Simulation summary

crystal, symmetry, system, functional, remark, static ε_r
UBi₂O₆, #164, -, DFT (r2SCAN), -, 46.1
CsScH₂P₂O₈, #14, "+4.5% [100] uniaxial strain, lateral dimensions fixed", r2SCAN+D3(BJ), -, 8.5
CsMg₂Cd₂As₃, #47, -, DFT (PBEsol), doubtful, 18.6
CdGeO3, R-3c, at 10 GPa, DFT (PBEsol), -, 26.6